Computed values

Calculations on rock-salt InAs (-0.8% biaxial strain in the (111) plane) with PBEsol yield a softest optical mode frequency at q = 0 (negative if unstable) of 124.5 cm⁻¹.

With LDA, we obtain for Cl1 P1 W1 (P-6m2, no. 187) a softest optical mode frequency at q = 0 (negative if unstable) of 32.81 cm⁻¹.

Calculations on Ba2TiSnO6 (Fm-3m) (+2.4% biaxial strain in the (001) plane) with rigid-ion Morse (force field) yield a softest optical mode frequency at q = 0 (negative if unstable) of 117.7 cm⁻¹.

With PBE, we obtain for ordered Mg$_{0.75}$Zn$_{0.25}$O (Cmmm, no. 65) (+1.2% biaxial strain in the (001) plane) a softest optical mode frequency at q = 0 (negative if unstable) of 137.7 cm⁻¹ and a ⟨ε$_∞$⟩ of 3.718.

Calculations on Si4 V1 W1 (I4$_1$/amd, no. 141) with MACE-MPA-0 (machine-learned potential) yield a softest optical mode frequency at q = 0 (negative if unstable) of 121.6 cm⁻¹.

Calculations on MgAg2Al (Fm-3m) with PET-OMat-S (machine-learned potential) yield a softest optical mode frequency at q = 0 (negative if unstable) of 89.73 cm⁻¹.

With PBE+D3(BJ), we obtain for demicheleite-(I) (BiSI) (Pnma, no. 62) (+3% uniaxial strain along [010], other dimensions held) a softest optical mode frequency at q = 0 (negative if unstable) of 24.76 cm⁻¹, a ⟨ε$_∞$⟩ of 10.07 and a n$_{avg}$ (long-wavelength limit, mean over directions) of 3.173.

With PET-MAD-S 1.6 (machine-learned potential), we obtain for ordered Cd$_{0.5}$Zn$_{0.5}$O (P3m1, no. 156) (+4.5% biaxial strain in the (0001) plane, other dimensions held) a softest optical mode frequency at q = 0 (negative if unstable) of 78.33 cm⁻¹.

Calculations on Nb1 W1 (Cmmm, no. 65) with r2SCAN yield a softest optical mode frequency at q = 0 (negative if unstable) of 169.3 cm⁻¹.

With vdW-DF2, we obtain for 4H-Cu (P63/mmc) a softest optical mode frequency at q = 0 (negative if unstable) of 56.72 cm⁻¹.

Calculations on Ge1 Ir2 Mg1 (Fm-3m, no. 225) with PBEsol yield a softest optical mode frequency at q = 0 (negative if unstable) of 142.0 cm⁻¹.

Experiment gives unstrained SrTe (Fm-3m) a refractive index of 2.408 (at 589 nm). Calculations on rock-salt SrTe (Fm-3m, no. 225) (-1.2% uniaxial strain along [001]) with PBE yield a softest optical mode frequency at q = 0 (negative if unstable) of 108.8 cm⁻¹, a ⟨ε$_∞$⟩ of 5.971, a n$_{avg}$ (long-wavelength limit, mean over directions) of 2.444 and an optical anisotropy Δn (n$_e$ − n$_o$) of 0.009.